Simulation summary

amorphous In-Ga-Zn oxide (In:Ga:Zn = 2:1:2), In atom (neighbours O at 2.10, 2.18, 2.26 and 2.28 Å; H at 1.73 Å; nearest metal Zn at 3.05 Å; 1.73 Å from the defect) at an O vacancy holding two H (charge 0; as two H on metals; the missing O was bonded to 1 In, 1 Ga and 2 Zn; nearest metals Zn at 2.0 Å, Zn at 2.0 Å, Ga at 2.5 Å, In at 2.8 Å and Zn at 3.1 Å) by r2SCAN meta-GGA (remark: not checked against measurements; a learned potential made the glass; includes a lasting rearrangement of the glass; with the core hole its sign may differ) → initial-state contribution to the In 1s binding energy shift from the average over In atoms in the defect-free film 0.16 eV, initial-state In 1s core-level shift (CLS) from the same atom's binding energy in the pristine structure -0.04 eV
In-Ga-Zn oxide (amorphous, 2:3:1 metal atomic ratio), In atom (bonded to 5 O; 2.76 Å from the defect) at interstitial H (charge -1; as a hydroxyl; nearest metals Ga at 2.5 Å, Ga at 2.7 Å, In at 2.8 Å, In at 3.0 Å and Ga at 3.2 Å) by r2SCAN meta-GGA (remark: not checked against measurements; a learned potential made the glass; it may ionize in a larger cell; metals trap two of the electrons, and in HSE06 such forms are almost never as stable as charge +1; without the cell's charged background, about 0.2 eV higher per unit of positive charge; with the core hole its sign may differ) → initial-state contribution to the In 1s binding energy shift from the average over In atoms in the defect-free film -0.30 eV, initial-state In 1s core-level shift (CLS) from the same atom's binding energy in the pristine structure -0.44 eV
low-density a-InGaZnO₄ (ρ = 5.24 g/cm³), In atom (bonded to 4 O; 2.21 Å from the defect) at an O vacancy (charge +2; the missing O was bonded to 1 In, 1 Ga and 1 Zn; nearest metals In at 2.2 Å, Zn at 2.2 Å, Ga at 2.8 Å, Zn at 3.1 Å and In at 3.5 Å) by r2SCAN meta-GGA (remark: not checked against measurements; a learned potential made the glass; includes a lasting rearrangement of the glass; without the cell's charged background, about 0.2 eV higher per unit of positive charge; with the core hole its sign may differ) → initial-state contribution to the In 1s binding energy shift from the average over In atoms in the defect-free film 0.21 eV, initial-state In 1s core-level shift (CLS) from the same atom's binding energy in the pristine structure 0.13 eV
amorphous In-Ga-Zn oxide (In:Ga:Zn = 4:2:3), In atom (bonded to 5 O; 3.96 Å from the defect) at an O vacancy (charge +2; the missing O was bonded to 1 In, 1 Ga and 1 Zn; nearest metals Zn at 2.1 Å, Ga at 2.4 Å, In at 2.5 Å, In at 3.0 Å and Zn at 3.0 Å) by r2SCAN meta-GGA (remark: not checked against measurements; a learned potential made the glass; without the cell's charged background, about 0.2 eV higher per unit of positive charge; with the core hole its sign may differ) → initial-state contribution to the In 1s binding energy shift from the average over In atoms in the defect-free film -0.39 eV, initial-state In 1s core-level shift (CLS) from the same atom's binding energy in the pristine structure 0.08 eV
In-Ga-Zn oxide (amorphous, 3:2:1 metal atomic ratio), In atom (bonded to 6 O; 2.69 Å from the defect) at interstitial H (charge +1; as a hydroxyl; nearest metals In at 2.5 Å, In at 2.7 Å, In at 2.7 Å, In at 2.9 Å and Ga at 2.9 Å) by r2SCAN meta-GGA (remark: not checked against measurements; a learned potential made the glass; without the cell's charged background, about 0.2 eV higher per unit of positive charge; with the core hole its sign may differ) → initial-state contribution to the In 1s binding energy shift from the average over In atoms in the defect-free film -0.16 eV, initial-state In 1s core-level shift (CLS) from the same atom's binding energy in the pristine structure 0.24 eV
In-Ga-Zn oxide (amorphous, 3:1:2 metal atomic ratio), In atom (with a share of the trapped electrons; neighbours O at 2.15, 2.21, 2.21 and 2.25 Å; nearest metal In at 3.01 Å; 1.31 Å from the defect) at an O vacancy (charge 0; the missing O was bonded to 3 In; nearest metals In at 1.3 Å, In at 1.9 Å, In at 2.6 Å, In at 3.6 Å and Zn at 3.8 Å) by r2SCAN meta-GGA (remark: not checked against measurements; a learned potential made the glass; with the core hole its sign may differ) → initial-state contribution to the In 1s binding energy shift from the average over In atoms in the defect-free film 0.29 eV, initial-state In 1s core-level shift (CLS) from the same atom's binding energy in the pristine structure 0.95 eV
In-Ga-Zn oxide (amorphous, 1:1:4 metal atomic ratio), In atom (bonded to 5 O; 2.00 Å from the defect) at an O vacancy (charge +2; the missing O was bonded to 1 In and 3 Zn; nearest metals In at 2.0 Å, Zn at 2.4 Å, Zn at 2.4 Å, Zn at 2.5 Å and Zn at 3.1 Å) by r2SCAN meta-GGA (remark: not checked against measurements; a learned potential made the glass; without the cell's charged background, about 0.2 eV higher per unit of positive charge; with the core hole its sign may differ) → initial-state contribution to the In 1s binding energy shift from the average over In atoms in the defect-free film 0.16 eV, initial-state In 1s core-level shift (CLS) from the same atom's binding energy in the pristine structure 0.52 eV
amorphous In-Ga oxide (In:Ga = 1:1), In atom (bonded to 6 O; 2.07 Å from the defect) at an O vacancy (charge +2; the missing O was bonded to 4 In; nearest metals In at 2.1 Å, In at 2.2 Å, In at 2.5 Å, In at 2.7 Å and Ga at 3.7 Å) by r2SCAN meta-GGA (remark: not checked against measurements; a learned potential made the glass; without the cell's charged background, about 0.2 eV higher per unit of positive charge; with the core hole its sign may differ) → initial-state contribution to the In 1s binding energy shift from the average over In atoms in the defect-free film -0.32 eV, initial-state In 1s core-level shift (CLS) from the same atom's binding energy in the pristine structure -0.18 eV
amorphous In-Ga oxide (In:Ga = 1:5), In atom (neighbours O at 2.07, 2.08, 2.13, 2.15 and 2.15 Å; nearest metal Ga at 2.93 Å; 3.0 Å from the defect) at an O vacancy (charge +2; the missing O was bonded to 2 In and 2 Ga; nearest metals Ga at 2.0 Å, In at 2.4 Å, In at 3.0 Å, Ga at 3.1 Å and In at 3.3 Å) by r2SCAN meta-GGA (remark: not checked against measurements; a learned potential made the glass; includes a lasting rearrangement of the glass; without the cell's charged background, about 0.2 eV higher per unit of positive charge; with the core hole its sign may differ) → initial-state contribution to the In 1s binding energy shift from the average over In atoms in the defect-free film 0.37 eV, initial-state In 1s core-level shift (CLS) from the same atom's binding energy in the pristine structure 0.50 eV
In-Ga-Zn oxide (amorphous, 2:2:1 metal atomic ratio), In atom (bonded to 7 O; to 6 O without the defect; 2.81 Å from the defect) at interstitial H (charge -1; as a hydroxyl; nearest metals Zn at 2.4 Å, In at 2.7 Å, In at 2.8 Å, Ga at 2.9 Å and In at 3.1 Å) by r2SCAN meta-GGA (remark: not checked against measurements; a learned potential made the glass; metals trap two of the electrons, and in HSE06 such forms are almost never as stable as charge +1; without the cell's charged background, about 0.2 eV higher per unit of positive charge; with the core hole its sign may differ) → initial-state contribution to the In 1s binding energy shift from the average over In atoms in the defect-free film 0.15 eV, initial-state In 1s core-level shift (CLS) from the same atom's binding energy in the pristine structure -0.20 eV
In-Ga-Zn oxide (amorphous, 2:1:1 metal atomic ratio), In atom (bonded to 5 O; 2.84 Å from the defect) at interstitial H (charge +1; as a hydroxyl; nearest metals Zn at 2.4 Å, In at 2.6 Å, Zn at 2.6 Å, Ga at 2.7 Å and In at 2.8 Å) by r2SCAN meta-GGA (remark: not checked against measurements; a learned potential made the glass; includes a lasting rearrangement of the glass; without the cell's charged background, about 0.2 eV higher per unit of positive charge; with the core hole its sign may differ) → initial-state contribution to the In 1s binding energy shift from the average over In atoms in the defect-free film 0.08 eV, initial-state In 1s core-level shift (CLS) from the same atom's binding energy in the pristine structure -0.12 eV
amorphous In-Ga-Zn oxide (In:Ga:Zn = 4:1:1), In atom (bonded to 6 O; 3.81 Å from the defect) at interstitial H (charge -1; as a hydroxyl; nearest metals Zn at 2.3 Å, Ga at 2.5 Å, In at 2.5 Å, Zn at 2.7 Å and Ga at 2.8 Å) by r2SCAN meta-GGA (remark: not checked against measurements; a learned potential made the glass; it may ionize in a larger cell; metals trap two of the electrons, and in HSE06 such forms are almost never as stable as charge +1; without the cell's charged background, about 0.2 eV higher per unit of positive charge; with the core hole its sign may differ) → initial-state contribution to the In 1s binding energy shift from the average over In atoms in the defect-free film 0.56 eV, initial-state In 1s core-level shift (CLS) from the same atom's binding energy in the pristine structure -0.01 eV
In-Ga-Zn oxide (amorphous, 3:1:1 metal atomic ratio), In atom (bonded to 5 O; to 6 O without the defect; 2.49 Å from the defect) at an O vacancy (charge +2; the missing O was bonded to 4 In; nearest metals In at 2.3 Å, In at 2.4 Å, In at 2.5 Å, In at 2.6 Å and In at 3.6 Å) by r2SCAN meta-GGA (remark: not checked against measurements; a learned potential made the glass; without the cell's charged background, about 0.2 eV higher per unit of positive charge; with the core hole its sign may differ) → initial-state contribution to the In 1s binding energy shift from the average over In atoms in the defect-free film 0.35 eV, initial-state In 1s core-level shift (CLS) from the same atom's binding energy in the pristine structure 0.32 eV
In-Ga-Zn oxide (amorphous, 1:1:2 metal atomic ratio), In atom (bonded to 4 O; 3.82 Å from the defect) at an O vacancy (charge +2; the missing O was bonded to 2 Ga and 1 Zn; nearest metals Ga at 2.1 Å, Zn at 2.4 Å, Zn at 3.1 Å, Ga at 3.2 Å and Zn at 3.5 Å) by r2SCAN meta-GGA (remark: not checked against measurements; a learned potential made the glass; without the cell's charged background, about 0.2 eV higher per unit of positive charge; with the core hole its sign may differ) → initial-state contribution to the In 1s binding energy shift from the average over In atoms in the defect-free film 0.05 eV, initial-state In 1s core-level shift (CLS) from the same atom's binding energy in the pristine structure -0.02 eV
amorphous In2O3, In atom (bonded to 5 O; to 6 O without the defect; 2.85 Å from the defect) at an O vacancy holding two H (charge +2; as one H on metal and a hydroxyl; the missing O was bonded to 4 In; nearest metals In at 2.1 Å, In at 2.5 Å, In at 2.8 Å, In at 2.9 Å and In at 3.5 Å) by r2SCAN meta-GGA (remark: not checked against measurements; a learned potential made the glass; without the cell's charged background, about 0.2 eV higher per unit of positive charge; with the core hole its sign may differ) → initial-state contribution to the In 1s binding energy shift from the average over In atoms in the defect-free film -0.13 eV, initial-state In 1s core-level shift (CLS) from the same atom's binding energy in the pristine structure -0.04 eV
amorphous In-Ga-Zn oxide (In:Ga:Zn = 1:2:1), In atom (bonded to 6 O; to 5 O without the defect; 3.87 Å from the defect) at an O vacancy (charge +2; the missing O was bonded to 2 In and 1 Ga; nearest metals Ga at 2.0 Å, In at 2.0 Å, In at 2.9 Å, In at 3.4 Å and Ga at 3.5 Å) by r2SCAN meta-GGA (remark: not checked against measurements; a learned potential made the glass; includes a lasting rearrangement of the glass; without the cell's charged background, about 0.2 eV higher per unit of positive charge; with the core hole its sign may differ) → initial-state contribution to the In 1s binding energy shift from the average over In atoms in the defect-free film 0.79 eV, initial-state In 1s core-level shift (CLS) from the same atom's binding energy in the pristine structure 0.11 eV
In-Ga-Zn oxide (amorphous, 10:1:1 metal atomic ratio), In atom (bonded to 4 O; to 5 O without the defect; 2.25 Å from the defect) at an O vacancy (charge 0; the missing O was bonded to 3 In; nearest metals In at 1.4 Å, In at 2.1 Å, In at 2.2 Å, In at 3.2 Å and In at 3.6 Å) by r2SCAN meta-GGA (remark: not checked against measurements; a learned potential made the glass; with the core hole its sign may differ) → initial-state contribution to the In 1s binding energy shift from the average over In atoms in the defect-free film 0.47 eV, initial-state In 1s core-level shift (CLS) from the same atom's binding energy in the pristine structure 0.65 eV
amorphous In-Zn oxide (In:Zn = 1:3), In atom (bonded to 5 O; to 6 O without the defect; 2.43 Å from the defect) at an O vacancy holding one H (charge +1; as H on metal; the missing O was bonded to 2 In and 2 Zn; nearest metals Zn at 1.8 Å, In at 2.2 Å, In at 2.4 Å, Zn at 2.6 Å and Zn at 3.0 Å) by r2SCAN meta-GGA (remark: not checked against measurements; a learned potential made the glass; without the cell's charged background, about 0.2 eV higher per unit of positive charge; with the core hole its sign may differ) → initial-state contribution to the In 1s binding energy shift from the average over In atoms in the defect-free film 0.39 eV, initial-state In 1s core-level shift (CLS) from the same atom's binding energy in the pristine structure 0.46 eV
In-Ga-Zn oxide (amorphous, 5:1:6 metal atomic ratio), In atom (bonded to 6 O; to 5 O without the defect; 3.07 Å from the defect) at interstitial H (charge -1; as a hydroxyl; nearest metals Zn at 2.1 Å, In at 2.4 Å, Zn at 2.5 Å, Zn at 2.6 Å and Zn at 2.9 Å) by r2SCAN meta-GGA (remark: not checked against measurements; a learned potential made the glass; the structure isn't a minimum in HSE06; it may ionize in a larger cell; metals trap two of the electrons, and in HSE06 such forms are almost never as stable as charge +1; includes a lasting rearrangement of the glass; without the cell's charged background, about 0.2 eV higher per unit of positive charge; with the core hole its sign may differ) → initial-state contribution to the In 1s binding energy shift from the average over In atoms in the defect-free film 0.44 eV, initial-state In 1s core-level shift (CLS) from the same atom's binding energy in the pristine structure 0.34 eV
non-crystalline In-Ga oxide of metal composition In:Ga = 3:1, In atom (bonded to 6 O; 3.70 Å from the defect) at an O vacancy (charge +2; the missing O was bonded to 3 In; nearest metals In at 2.2 Å, In at 2.3 Å, In at 2.3 Å, In at 3.6 Å and In at 3.6 Å) by r2SCAN meta-GGA (remark: not checked against measurements; a learned potential made the glass; without the cell's charged background, about 0.2 eV higher per unit of positive charge; with the core hole its sign may differ) → initial-state contribution to the In 1s binding energy shift from the average over In atoms in the defect-free film 0.08 eV, initial-state In 1s core-level shift (CLS) from the same atom's binding energy in the pristine structure 0.07 eV
In-Ga-Zn oxide (amorphous, 1:4:1 metal atomic ratio), In atom (bonded to 5 O; 3.08 Å from the defect) at an O vacancy holding one H (charge -1; as H on metal; the missing O was bonded to 3 Ga; nearest metals Ga at 1.5 Å, Ga at 1.6 Å, Ga at 2.1 Å, Ga at 2.7 Å and Ga at 3.4 Å) by r2SCAN meta-GGA (remark: not checked against measurements; a learned potential made the glass; metals trap two of the electrons, and in HSE06 such forms are almost never as stable as charge +1; without the cell's charged background, about 0.2 eV higher per unit of positive charge; with the core hole its sign may differ) → initial-state contribution to the In 1s binding energy shift from the average over In atoms in the defect-free film 0.03 eV, initial-state In 1s core-level shift (CLS) from the same atom's binding energy in the pristine structure -0.26 eV
amorphous In-Zn oxide (In:Zn = 1:2), In atom (bonded to 5 O; 3.11 Å from the defect) at an O vacancy (charge 0; the missing O was bonded to 3 In and 1 Zn; nearest metals In at 1.2 Å, Zn at 2.1 Å, In at 2.3 Å, In at 3.1 Å and In at 3.2 Å) by r2SCAN meta-GGA (remark: not checked against measurements; a learned potential made the glass; the structure isn't a minimum in HSE06; with the core hole its sign may differ) → initial-state contribution to the In 1s binding energy shift from the average over In atoms in the defect-free film 0.10 eV, initial-state In 1s core-level shift (CLS) from the same atom's binding energy in the pristine structure 0.10 eV
amorphous In-Zn oxide (In:Zn = 1:1), In atom (bonded to 6 O; 3.90 Å from the defect) at an O vacancy holding one H (charge -1; as H on metal; the missing O was bonded to 4 In; nearest metals In at 1.9 Å, In at 2.1 Å, In at 2.3 Å, In at 2.6 Å and Zn at 3.1 Å) by r2SCAN meta-GGA (remark: not checked against measurements; a learned potential made the glass; it may ionize in a larger cell; metals trap two of the electrons, and in HSE06 such forms are almost never as stable as charge +1; without the cell's charged background, about 0.2 eV higher per unit of positive charge; with the core hole its sign may differ) → initial-state contribution to the In 1s binding energy shift from the average over In atoms in the defect-free film -0.33 eV, initial-state In 1s core-level shift (CLS) from the same atom's binding energy in the pristine structure -0.14 eV
non-crystalline In-Zn oxide of metal composition In:Zn = 5:1, In atom (bonded to 4 O; 3.71 Å from the defect) at an O vacancy holding one H (charge +1; as H on metal; the missing O was bonded to 3 In; nearest metals In at 2.1 Å, In at 2.3 Å, In at 2.5 Å, In at 3.1 Å and In at 3.2 Å) by r2SCAN meta-GGA (remark: not checked against measurements; a learned potential made the glass; without the cell's charged background, about 0.2 eV higher per unit of positive charge; with the core hole its sign may differ) → initial-state contribution to the In 1s binding energy shift from the average over In atoms in the defect-free film -0.22 eV, initial-state In 1s core-level shift (CLS) from the same atom's binding energy in the pristine structure -0.04 eV
In-Ga-Zn oxide (amorphous, 5:1:3 metal atomic ratio), In atom (bonded to 5 O; 3.69 Å from the defect) at an O vacancy (charge +2; the missing O was bonded to 3 In and 1 Zn; nearest metals In at 2.3 Å, In at 2.3 Å, Zn at 2.6 Å, In at 2.6 Å and In at 3.7 Å) by r2SCAN meta-GGA (remark: not checked against measurements; a learned potential made the glass; without the cell's charged background, about 0.2 eV higher per unit of positive charge; with the core hole its sign may differ) → initial-state contribution to the In 1s binding energy shift from the average over In atoms in the defect-free film -0.13 eV, initial-state In 1s core-level shift (CLS) from the same atom's binding energy in the pristine structure 0.20 eV
amorphous In-Ga-Zn oxide (In:Ga:Zn = 2:1:3), In atom (bonded to 5 O; 2.61 Å from the defect) at an O vacancy holding two H (charge +2; as one H on metal and a hydroxyl; the missing O was bonded to 1 In and 3 Zn; nearest metals Zn at 1.7 Å, Zn at 2.2 Å, Zn at 2.2 Å, In at 2.5 Å and Zn at 3.0 Å) by r2SCAN meta-GGA (remark: not checked against measurements; a learned potential made the glass; without the cell's charged background, about 0.2 eV higher per unit of positive charge; with the core hole its sign may differ) → initial-state contribution to the In 1s binding energy shift from the average over In atoms in the defect-free film 0.11 eV, initial-state In 1s core-level shift (CLS) from the same atom's binding energy in the pristine structure 0.80 eV
amorphous In-Zn oxide (In:Zn = 2:1), In atom (neighbours O at 2.04, 2.18, 2.24 and 2.30 Å; H at 1.81 Å; nearest metal In at 3.31 Å; 1.81 Å from the defect) at an O vacancy holding one H (charge +1; as H on metal; the missing O was bonded to 3 In; nearest metals In at 1.8 Å, In at 2.1 Å, In at 3.5 Å, In at 3.6 Å and In at 3.6 Å) by r2SCAN meta-GGA (remark: not checked against measurements; a learned potential made the glass; includes a lasting rearrangement of the glass; without the cell's charged background, about 0.2 eV higher per unit of positive charge; with the core hole its sign may differ) → initial-state contribution to the In 1s binding energy shift from the average over In atoms in the defect-free film 0.20 eV, initial-state In 1s core-level shift (CLS) from the same atom's binding energy in the pristine structure 0.33 eV